Within transition-state theory on HSE06-D3(BJ)//r2SCAN+rVV10, the reaction O-[C6H11]* + MoCl5 → O-MoCl4* + [C6H11]Cl at a full inhibitor layer of 3-hexyne (bound by hexyne + H* → C6H11*; 2.5 per nm²) on non-crystalline HfO2 with 6.7 surface OH groups per square nanometer (1.19 nm² cell, gas at 10 Pa) (remark: not checked against measurements; an unconfirmed saddle; one patch of a glass that a learned potential made; the adsorbed precursor is ionized, so this holds only at about one per cell; with estimated vibrations) is found to have a log10 of the rate constant of the reaction from the adsorbed state in s⁻¹ (400 °C) of -3.1.

The reaction Si-H* + Hf(MeCp)2Me(OMe) → Si-Me* + HfH(MeCp)2(OMe) (Hf(MeCp)2Me(OMe) = methoxo(methyl)bis(methylcyclopentadienyl)hafnium) on H-capped silicon (100)-(2×1) surface, one H on each atom of the dimers (1.18 nm² cell, gas at 10 Pa) was studied in transition-state theory on optB88-vdW//r2SCAN+rVV10 (remark: r2SCAN+rVV10 missed its lab check on sticking probabilities; with estimated vibrations), where its log10 of the rate constant of the reaction from the adsorbed state in s⁻¹ (250 °C) equals -2.2.

Within transition-state theory on rev-vdW-DF2//r2SCAN+rVV10, the reaction [C5H14NSi]* + HfCp(NMe2)3 → NMe2* + [C5H14NSi]Hf(C5H5)(NMe2)2* (HfCp(NMe2)3 = (cyclopentadienyl)tris(dimethylamido)hafnium) at a full inhibitor layer of (dimethylamino)trimethylsilane (bound by SiMe3(NMe2) → SiC5H14N* + ½ H2; 1.9 per nm²) on clean ruthenium (0001) surface (1.57 nm² cell, gas at 10 Pa) (remark: not checked against measurements; from a constrained structure, not a true saddle; with estimated vibrations) is found to have a log10 of the rate constant of the reaction from the adsorbed state in s⁻¹ (250 °C) of -16.7.

The reaction Ru(tmm)(CO)3 → Ru(tmm)(CO)2* + CO (Ru(tmm)(CO)3 = tricarbonyl(trimethylenemethane)ruthenium) at a full inhibitor layer of acetylacetone (enol) (bound by Hacac + OH* → C5H7O2* + H2O; 3.6 per nm²), less one molecule per cell, on non-crystalline Al2O3 with 7.2 surface OH groups per square nanometer (1.11 nm² cell, gas at 10 Pa) was studied in transition-state theory on HSE06-D3(BJ)//r2SCAN+rVV10 (remark: not checked against measurements; an unconfirmed saddle; one patch of a glass that a learned potential made; the slab has a lower form; with estimated vibrations), where its log10 of the rate constant of the reaction from the adsorbed state in s⁻¹ (250 °C) equals -8.4.

The reaction O-[C4H12NSi]* + Hf(NO3)4 → O-Hf(NO3)3* + [C4H12NSi]NO3 at a full inhibitor layer of bis(dimethylamino)dimethylsilane (bound by SiMe2(NMe2)2 + H* → SiC4H12N* + C2H7N; 2.1 per nm²), less one molecule per cell, on non-crystalline SiO2 with 4.1 surface OH groups per square nanometer (1.45 nm² cell, gas at 10 Pa) was studied in transition-state theory on rev-vdW-DF2//r2SCAN+rVV10 (remark: not checked against measurements; one patch of a glass that a learned potential made; the reference layer relaxed to a lower form; the slab has a lower form; with estimated vibrations), where its log10 of the rate constant of the reaction from the adsorbed state in s⁻¹ (250 °C) equals -7.7.

Within transition-state theory on optB88-vdW//r2SCAN+rVV10, the reaction Zr(NMe2)4 → Zr(NMe2)3* + NMe2* (Zr(NMe2)4 = tetrakis(dimethylamido)zirconium) at a full inhibitor layer of acetic acid (bound by AcOH → C2H3O2* + ½ H2; 6.7 per nm²), less one molecule per cell, on clean copper (111) surface (1.48 nm² cell, gas at 10 Pa) (remark: not checked against measurements; a higher saddle may lie on the way; the inhibitors move aside, over an unknown barrier; the top may be a constrained point on the way into the layer; with estimated vibrations) is found to have a log10 of the rate constant of the reaction from the adsorbed state in s⁻¹ (250 °C) of 7.9.

The reaction MoO2Cl2 → MoO2Cl* + Cl* at a full inhibitor layer of HCOOH (bound by HCOOH → CHO2* + ½ H2; 5.6 per nm²) on clean TiN (100) facet (1.78 nm² cell, gas at 10 Pa) was studied in transition-state theory on optB88-vdW//r2SCAN+rVV10 (remark: not checked against measurements; from a constrained structure, not a true saddle; the inhibitors move aside, over an unknown barrier; with estimated vibrations), where its log10 of the rate constant of the reaction from the adsorbed state in s⁻¹ (400 °C) equals -3.1.

The reaction O-H* + Ru(PhEt)(Et-chd) → O-Ru(Et-chd)(PhEt·H)* (Ru(PhEt)(Et-chd) = (1-ethyl-1,4-cyclohexadiene)(ethylbenzene)ruthenium) on Cu2O(100) with 5.6 bridging OH per nm² (a model of copper's native oxide) (1.43 nm² cell, gas at 10 Pa) was studied in transition-state theory on optB88-vdW//r2SCAN+rVV10 (remark: r2SCAN+rVV10 missed its lab check on sticking probabilities; a lower path may exist; crowded by its periodic images; with estimated vibrations), where its log10 of the rate constant of the reaction from the adsorbed state in s⁻¹ (250 °C) equals -2.7.

Within transition-state theory on HSE06-D3(BJ)//r2SCAN+rVV10, the reaction Mo(CO)6 → Mo(CO)5* + CO at a full inhibitor layer of acetic acid (bound by AcOH + NH2* → C2H3O2* + NH3; 4.3 per nm²), less one molecule per cell, on amorphous Si3N4 with 4.3 NH2 and 4.3 NH per nm² (1.16 nm² cell, gas at 10 Pa) (remark: not checked against measurements; its edge-sharing tetrahedra may be unusually reactive; one patch of a glass that a learned potential made; the slab has a lower form; with estimated vibrations) is found to have a log10 of the rate constant of the reaction from the adsorbed state in s⁻¹ (250 °C) of 0.0.

The reaction Mo(NtBu)2(NMe2)2 → Mo(NtBu)2(NMe2)* + NMe2* (Mo(NtBu)2(NMe2)2 = bis(tert-butylimido)bis(dimethylamido)molybdenum) at a full inhibitor layer of acetic acid (bound by AcOH → C2H3O* + O* + ½ H2; 3.9 per nm²) on clean molybdenum (110) surface (1.54 nm² cell, gas at 10 Pa) was studied in transition-state theory on rev-vdW-DF2//r2SCAN+rVV10 (remark: not checked against measurements; from a constrained structure, not a true saddle; with estimated vibrations), where its log10 of the rate constant of the reaction from the adsorbed state in s⁻¹ (250 °C) equals -10.0.

The reaction Hf(NO3)4 → HfN4O12* (with its ring open) at a full inhibitor layer of acetic acid (bound by AcOH → C2H3O2* + ½ H2; 7.4 per nm²), less one molecule per cell, on clean tungsten (110) surface (1.48 nm² cell, gas at 10 Pa) was studied in transition-state theory on rev-vdW-DF2//r2SCAN+rVV10 (remark: not checked against measurements; a higher saddle may lie on the way; an unconfirmed saddle; the adsorbed precursor is ionized, so this holds only at about one per cell; the inhibitors move aside, over an unknown barrier; with estimated vibrations), where its log10 of the rate constant of the reaction from the adsorbed state in s⁻¹ (250 °C) equals 12.2.

Within transition-state theory on HSE06-D3(BJ)//r2SCAN+rVV10, the reaction RuCpEt(CO)2 → Ru(C5H5)(CO)2* + Et* (RuCpEt(CO)2 = dicarbonyl(cyclopentadienyl)(ethyl)ruthenium) on m-ZrO2(-111) hydroxylated with 4.5 bridging OH nm⁻² (1.33 nm² cell, gas at 10 Pa) (remark: r2SCAN+rVV10 missed its lab check on sticking probabilities; a higher saddle may lie on the way; a lower path may exist; the saddle covers only part of the step; with estimated vibrations) is found to have a log10 of the rate constant of the reaction from the adsorbed state in s⁻¹ (250 °C) of -5.8.

Within transition-state theory on HSE06-D3(BJ)//r2SCAN+rVV10, the reaction O-[C3H9Si]* + MoO2Cl2 → O-MoOCl2(O[C3H9Si])* at a full inhibitor layer of (dimethylamino)trimethylsilane (bound by SiMe3(NMe2) + H* → SiC3H9* + C2H7N; 3.9 per nm²), less one molecule per cell, on amorphous Ta2O5 with 4.7 OH per nm² (1.27 nm² cell, gas at 10 Pa) (remark: not checked against measurements; one patch of a glass that a learned potential made; the slab has a lower form; with estimated vibrations) is found to have a log10 of the rate constant of the reaction from the adsorbed state in s⁻¹ (400 °C) of -3.0.

Within transition-state theory on optB88-vdW//r2SCAN+rVV10, the reaction Ru(EtCp)2 → C14H17Ru* + H* (by C-H scission; Ru(EtCp)2 = bis(ethylcyclopentadienyl)ruthenium) on amorphous WO3, OH coverage 4.1 nm⁻² (native WOx model) (1.46 nm² cell, gas at 10 Pa) (remark: r2SCAN+rVV10 missed its lab check on sticking probabilities; a higher saddle may lie on the way; an unconfirmed saddle; an upper limit; one patch of a glass that a learned potential made; with estimated vibrations) is found to have a log10 of the rate constant of the reaction from the adsorbed state in s⁻¹ (250 °C) of -2.6.

Within transition-state theory on ωB97M-V//r2SCAN+rVV10, the reaction [C4H9O3P]H* + MoO2Cl2 → [C4H9O3P]MoO2Cl* + HCl at a full inhibitor layer of butylphosphonic acid (bound by BuPO3H2 + OH* → PC4H10O3* + H2O; 3.4 per nm²), less one molecule per cell, on amorphous MoO3 with an OH density of 4.1 nm⁻², as a model of native Mo oxide (1.46 nm² cell, gas at 10 Pa) (remark: not checked against measurements; a structure isn't fully relaxed; from a constrained structure, not a true saddle; one patch of a glass that a learned potential made; the reference layer relaxed to a lower form; with estimated vibrations) is found to have a log10 of the rate constant of the reaction from the adsorbed state in s⁻¹ (400 °C) of 8.2.

The reaction O-H* + Ru(EtCp)2 → O-Ru(EtCp)* + EtCpH (Ru(EtCp)2 = bis(ethylcyclopentadienyl)ruthenium) at a full inhibitor layer of butylphosphonic acid (bound by BuPO3H2 + OH* → PC4H10O3* + H2O; 3.4 per nm²) on non-crystalline TiO2 with 4.1 surface OH groups per square nanometer (1.46 nm² cell, gas at 10 Pa) was studied in transition-state theory on HSE06-D3(BJ)//r2SCAN+rVV10 (remark: not checked against measurements; from a constrained structure, not a true saddle; its electronic state is in doubt; one patch of a glass that a learned potential made; with estimated vibrations), where its log10 of the rate constant of the reaction from the adsorbed state in s⁻¹ (250 °C) equals -71.9.